First-principles data

formula  symmetry  system  method  remark  net moment [μB/atom]  lab value
Pb2FeMoO6  C2/m  -  DFT-r2SCAN  -  0.40  -
ScTiCu2  No. 123  (001) in-plane biaxial strain of -3.6%, no out-of-plane cell relaxation  DFT (LDA)  -  0.07  -
FeCo2Pt  No. 25  +2.4% strain along [010], no Poisson relaxation  LDA (VWN)  -  1.55  -
Ba2MnFeO6  No. 123  +3% isotropic strain within the (001) plane  DFT-PBEsol  -  0.68  -
CrPt2CoO4  No. 2  +2.4% isotropic strain within the (010) plane  DFT (LDA)  -  0.00  -
MnCl2  C2/m  +3% shear strain between [010] and [100]  DFT-r2SCAN  -  0.00  -
CrTiCN  No. 123  uniaxial strain ∥ [100]: -1%  DFT-r2SCAN  not the ground state  0.70  -
CaAg2V2O7  No. 139  -  DFT-r2SCAN  -  0.00  -
MoRu2Co  No. 123  lattice parameters set to NbRu2Co values  DFT-PBEsol  -  0.00  -
TaCoCu  No. 63  -  DFT-PBEsol  -  0.18  -
GdMn4Cu3O12  No. 204  -  PBE+U  -  0.37  -
LiFe6SnGe3  R3m  -  MS2  -  0.83  -
Mn2PF  No. 6  -  DFT-PBE  -  0.00  -
PrAu2Al2  P4/nmm  +1.5% biaxial strain in the (110) plane  DFT-PBEsol  -  0.48  -
HfNbCrN3  No. 156  -  DFT-PBE  -  0.38  -
rutile-type iron(II) fluoride  -  -  revPBE  -  0.00  FeF2 (amorphous): saturation moment per atom = 1.3 μB (film, approximate; saturated at high field, below 21 K, magnetization)
ZnNi2O4  No. 227  spin-polarized, FM  AM05  -  0.28  -
WCoGe  No. 189  lattice parameters set to WPdGe values  DFT (LDA)  -  0.32  -
CrMnP2S6  C2  +1.5% biaxial strain in the (001) plane  rev-vdW-DF2  -  0.70  -
HfCr2N3  No. 139  -  LAK  -  0.99  -
Mn2SeTe  No. 187  uniaxial strain ∥ [0001]: -2.4%  DFT-PBEsol  -  0.00  -
Co3ZnF8  No. 10  uniaxial strain ∥ [010]: +1.5%  WC  -  0.75  -
ZrNbMn  No. 74  uniaxial strain ∥ [001]: +0.8%  DFT-PBE  -  0.08  -
Mn3SnC  No. 221  -  RPBE  -  0.66  saturation moment per atom = 0.42 μB (perovskite, ferromagnetic, per Mn atom)